- FeAl<sub>2</sub>F<sub>9</sub> (space group P-3m1): r2SCAN+U volume dependence of the magnetic moment, ∂ln m/∂ln V 0.01, bulk modulus (K) 128 GPa
- Ca<sub>4</sub>Ti<sub>4</sub>O<sub>11</sub> (space group P1): r2SCAN+U volume dependence of the magnetic moment, ∂ln m/∂ln V 0.35, bulk modulus (K) 154 GPa
- MnNiPt6 (space group P4/mmm): r²SCAN volume dependence of the magnetic moment, ∂ln m/∂ln V 0.96, bulk modulus (K) 228 GPa
- HfTiAgAu (space group P4mm): r²SCAN volume dependence of the magnetic moment, ∂ln m/∂ln V 4.80, bulk modulus (K) 132 GPa
- CaVRh<sub>2</sub> (space group P4/mmm): r²SCAN volume dependence of the magnetic moment, ∂ln m/∂ln V -0.99, bulk modulus (K) 123 GPa
- Y<sub>6</sub>RuSb<sub>2</sub> (space group P-62m): r2SCAN+rVV10 volume dependence of the magnetic moment, ∂ln m/∂ln V 0.31, bulk modulus (K) 68.0 GPa
- MgNiIrIn (space group F-43m): r²SCAN volume dependence of the magnetic moment, ∂ln m/∂ln V 4.38, bulk modulus (K) 143 GPa
- Sc<sub>2</sub>MgIn (space group Fm-3m): r²SCAN volume dependence of the magnetic moment, ∂ln m/∂ln V 2.02, bulk modulus (K) 64.0 GPa
- CaMnFeC<sub>2</sub> (space group I-4m2): r²SCAN volume dependence of the magnetic moment, ∂ln m/∂ln V -0.11, bulk modulus (K) 118 GPa
- V<sub>2</sub>FeB<sub>2</sub> (space group Immm): r²SCAN volume dependence of the magnetic moment, ∂ln m/∂ln V 2.03, bulk modulus (K) 259 GPa
- CeCoGeH (space group P4/nmm): r²SCAN volume dependence of the magnetic moment, ∂ln m/∂ln V 2.03, bulk modulus (K) 66.4 GPa
- MnRh4ZnGa2 (space group P4/mmm): r²SCAN volume dependence of the magnetic moment, ∂ln m/∂ln V 0.44, bulk modulus (K) 203 GPa
- Mn<sub>2</sub>Co<sub>2</sub>Al<sub>7</sub> (space group C2/m): r²SCAN volume dependence of the magnetic moment, ∂ln m/∂ln V 1.45, bulk modulus (K) 121 GPa
- Ba<sub>3</sub>CoN<sub>2</sub>F (space group P4/mmm): r²SCAN volume dependence of the magnetic moment, ∂ln m/∂ln V 0.27, bulk modulus (K) 62.8 GPa
- Ti<sub>5</sub>MnRh<sub>4</sub> (space group P4/mmm): r²SCAN volume dependence of the magnetic moment, ∂ln m/∂ln V 5.73, bulk modulus (K) 194 GPa
- CrRu2Zn2 (space group I4/mmm): r²SCAN volume dependence of the magnetic moment, ∂ln m/∂ln V 5.16, bulk modulus (K) 165 GPa